Compound	System	Functional	Result
the transition state of the gas-phase silylation Sc(Me-amd)3 + SiH4 → Sc(Me-amd)2(SiH3) + HMe-amd	singlet path; HMe-amd: N,N'-dimethylacetamidine, Me-amd: N,N'-dimethylacetamidinate	ωB97X-D3(BJ)	distance between the H and N atoms of the bond being made 1.28 Å; Mayer bond order of the forming H-N bond 0.34
reactant complex of the gas-phase silylation Ru(Me-amd)2(CO)2 + SiH2Cl2 → Ru(Me-amd)(SiHCl2)(CO)2 + HMe-amd	singlet; HMe-amd: N,N'-dimethylacetamidine, Me-amd: N,N'-dimethylacetamidinate	ωB97X-D3(BJ)	distance between the H and N atoms that become bonded in the reaction 2.49 Å; MBO(H–N) for the bond formed during the reaction 0.00
the gas-phase protolysis Ru(Me-amd)2(CO)2 + HCl → Ru(Me-amd)Cl(CO)2 + HMe-amd	HMe-amd: N,N'-dimethylacetamidine, Me-amd: N,N'-dimethylacetamidinate	ωB97X-D3(BJ)	length of the newly formed H–N bond in the second product 1.00 Å; Mayer's bond order for the new hydrogen-nitrogen bond in the second-listed product 0.97
the transition state of the gas-phase addition W((CH3)3CN)2(N(CH3)2)2 + NH3 → W((CH3)3CNH)((CH3)3CN)(N(CH3)2)2(NH2)	singlet path	ωB97X-D3(BJ)	interatomic distance R(H-N) of the cleaving bond 1.34 Å; Mayer bond order of the breaking H–N bond 0.42; distance between the W and N atoms of the bond being made 2.34 Å; Mayer bond order of the forming W-N bond 0.48; distance between the H and N atoms of the bond being made 1.25 Å; Mayer bond order of the forming H-N bond 0.47
reactant complex of the gas-phase protolysis Ta((CH3)3CN)(N(CH3)2)3 + HCOOH → Ta((CH3)3CN)(N(CH3)2)2(HCOO) + HN(CH3)2	singlet	ωB97X-D3(BJ)	distance between the H and N atoms that become bonded in the reaction 1.62 Å; MBO(H–N) for the bond formed during the reaction 0.18
transition state of the gas-phase protolysis Ta((CH3)3CN)(N(CH3)2)3 + CH3OH → Ta((CH3)3CN)(N(CH3)2)2(CH3O) + HN(CH3)2	singlet path	ωB97X-D3(BJ)	distance between the H and N atoms of the bond being made 1.38 Å; Mayer bond order of the forming H-N bond 0.34
the transition state of the gas-phase protolysis Al(N(CH3)2)3 + CH3SH → Al(N(CH3)2)2(CH3S) + HN(CH3)2	singlet path	ωB97X-D3(BJ)	distance between the H and N atoms of the bond being made 1.59 Å; Mayer bond order of the forming H-N bond 0.16
the gas-phase reaction Mo(N(CH3)2)4 + Si(OH)(NH2)3 → Mo(OSi(NH2)3)(N(CH3)2)3 + HN(CH3)2	second reactant: a molecular model of a silanol on nitride; surface modeled: silicon nitride	ωB97X-D3(BJ)	length of the newly formed H–N bond in the second product 1.01 Å; Mayer's bond order for the new hydrogen-nitrogen bond in the second-listed product 0.98